With r2SCAN, we obtain for La2Pd2Au3 [C2/m] a density of states within about 0.4 eV of the Fermi level of 0.454 states/eV per atom.